DFT results

MnCa2KCl8 (space group P2/m) by r²SCAN+U+rVV10 shifted to the HSE06 gap → n_∞ 1.76, ε_∞ 3.11, refractive index at 589 nm 1.89, Δn(λ → ∞) 0.149, birefringence at 589 nm 0.306, photon energy at which the direct absorption coefficient reaches 1 μm⁻¹ 2.19 eV
Cr4OF11 (space group C2) by r²SCAN+U shifted to the HSE06 gap → n_∞ 1.76, ε_∞ 3.11, refractive index at 589 nm 1.85, Δn(λ → ∞) 0.324, birefringence at 589 nm 0.471, photon energy at which the direct absorption coefficient reaches 1 μm⁻¹ 2.96 eV
GaInSrF6 (space group P312) by r²SCAN shifted to the HSE06 gap → n_∞ 1.57, ε_∞ 2.47, refractive index at 589 nm 1.60, Δn(λ → ∞) 0.016, birefringence at 589 nm 0.017, Abbe number V_d 25
PuHgCsSe3 (space group Cmcm) by r²SCAN+rVV10 shifted to the HSE06 gap → n_∞ 2.43, ε_∞ 5.89, refractive index at 589 nm 2.75, Δn(λ → ∞) 0.231, birefringence at 589 nm 0.459, photon energy at which the direct absorption coefficient reaches 1 μm⁻¹ 1.93 eV
InMnYTe3 (space group Cmcm) by r²SCAN+rVV10 shifted to the HSE06 gap → n_∞ 3.12, ε_∞ 9.73, refractive index at 589 nm 3.92, Δn(λ → ∞) 0.117, birefringence at 589 nm 0.327, photon energy at which the direct absorption coefficient reaches 1 μm⁻¹ 1.70 eV
Sr3YFe2O8 (space group Cm) by r²SCAN+U shifted to the HSE06 gap → n_∞ 2.63, ε_∞ 6.92, Δn(λ → ∞) 0.707, birefringence at 589 nm 0.353, photon energy at which the direct absorption coefficient reaches 1 μm⁻¹ 1.30 eV, calculated optical absorption onset relative to E_g 0.18 eV
RaLiAs (space group P63/mmc) by r²SCAN+rVV10 shifted to the HSE06 gap → n_∞ 2.84, ε_∞ 8.08, refractive index at 589 nm 3.61, Δn(λ → ∞) 0.257, birefringence at 589 nm 0.111, photon energy at which the direct absorption coefficient reaches 1 μm⁻¹ 1.33 eV
GaAgP2Se6 (space group P-31c) by r²SCAN+rVV10 shifted to the HSE06 gap → n_∞ 2.92, ε_∞ 8.51, refractive index at 589 nm 3.39, Δn(λ → ∞) 0.517, birefringence at 589 nm 0.844, photon energy at which the direct absorption coefficient reaches 1 μm⁻¹ 1.78 eV
C11H9ClN2O4 (space group P-1) by r²SCAN+rVV10 shifted to the HSE06 gap → n_∞ 2.01, ε_∞ 4.04, refractive index at 589 nm 2.39, Δn(λ → ∞) 0.813, birefringence at 589 nm 1.543, photon energy at which the direct absorption coefficient reaches 1 μm⁻¹ 2.21 eV
La3Ca2Si3O13 (space group P63/m) by r²SCAN shifted to the HSE06 gap → n_∞ 1.93, ε_∞ 3.72, refractive index at 589 nm 1.99, Δn(λ → ∞) 0.074, birefringence at 589 nm 0.336, photon energy at which the direct absorption coefficient reaches 1 μm⁻¹ 1.44 eV
CeKRb2Cl6 (space group P21/c) by r²SCAN+U shifted to the HSE06 gap → n_∞ 1.53, ε_∞ 2.34, refractive index at 589 nm 1.54, Δn(λ → ∞) 0.003, birefringence at 589 nm 0.003, Abbe number V_d 63
BiSrBaSbO6 (space group R3) by r²SCAN shifted to the HSE06 gap → n_∞ 2.12, ε_∞ 4.52, refractive index at 589 nm 2.20, Δn(λ → ∞) 0.052, birefringence at 589 nm 0.058, Abbe number V_d 19
PbB5O7F3 (space group Cmc21) by r²SCAN shifted to the HSE06 gap → n_∞ 1.62, ε_∞ 2.63, refractive index at 589 nm 1.64, Δn(λ → ∞) 0.081, birefringence at 589 nm 0.085, Abbe number V_d 62
LaYS2F2 (space group P4mm) by r²SCAN shifted to the HSE06 gap → n_∞ 2.30, ε_∞ 5.29, refractive index at 589 nm 2.41, Δn(λ → ∞) 0.160, birefringence at 589 nm 0.208, photon energy at which the direct absorption coefficient reaches 1 μm⁻¹ 2.77 eV
NiBaN3 (space group C2/m) by r²SCAN shifted to the HSE06 gap → n_∞ 2.52, ε_∞ 6.34, refractive index at 589 nm 3.21, Δn(λ → ∞) 1.185, birefringence at 589 nm 1.779, photon energy at which the direct absorption coefficient reaches 1 μm⁻¹ 1.88 eV
Al2Zn3SeS5 (space group R3) by r²SCAN shifted to the HSE06 gap → n_∞ 2.25, ε_∞ 5.07, refractive index at 589 nm 2.34, Δn(λ → ∞) 0.017, birefringence at 589 nm 0.018, Abbe number V_d 20
Cs2Li2PuO4 (space group C2/m) by r²SCAN shifted to the HSE06 gap → n_∞ 1.87, ε_∞ 3.50, refractive index at 589 nm 1.90, Δn(λ → ∞) 0.069, birefringence at 589 nm 0.077, Abbe number V_d 38
AlNaF5 (space group C2/c) by r²SCAN shifted to the HSE06 gap → n_∞ 2.29, ε_∞ 5.24, Δn(λ → ∞) 1.310, birefringence at 589 nm 1.128, photon energy at which the direct absorption coefficient reaches 1 μm⁻¹ 0.85 eV, calculated optical absorption onset relative to E_g 0.14 eV
RbFeCrF6 (space group C2) by r²SCAN+U shifted to the HSE06 gap → n_∞ 1.46, ε_∞ 2.12, refractive index at 589 nm 1.47, Δn(λ → ∞) 0.017, birefringence at 589 nm 0.020, Abbe number V_d 57
CsDyGeI6 (space group P312) by r²SCAN+rVV10 shifted to the HSE06 gap → n_∞ 2.06, ε_∞ 4.26, refractive index at 589 nm 2.18, Δn(λ → ∞) 0.058, birefringence at 589 nm 0.088, Abbe number V_d 12
TlNaRb2P2 (space group Ibam) by r²SCAN+rVV10 shifted to the HSE06 gap → n_∞ 2.74, ε_∞ 7.51, refractive index at 589 nm 3.37, Δn(λ → ∞) 0.214, birefringence at 589 nm 0.420, photon energy at which the direct absorption coefficient reaches 1 μm⁻¹ 1.51 eV
GaAgI3Br (space group P1) by r²SCAN+rVV10 shifted to the HSE06 gap → n_∞ 2.06, ε_∞ 4.25, refractive index at 589 nm 2.14, Δn(λ → ∞) 0.052, birefringence at 589 nm 0.063, Abbe number V_d 17
Gd2FrF7 (space group Cmmm) by r²SCAN shifted to the HSE06 gap → n_∞ 1.50, ε_∞ 2.25, refractive index at 589 nm 1.51, Δn(λ → ∞) 0.011, birefringence at 589 nm 0.011, Abbe number V_d 96
C10H24Ga2I6P2 (space group P-1) by r²SCAN+rVV10 shifted to the HSE06 gap → n_∞ 1.86, ε_∞ 3.46, refractive index at 589 nm 1.91, Δn(λ → ∞) 0.097, birefringence at 589 nm 0.112, Abbe number V_d 24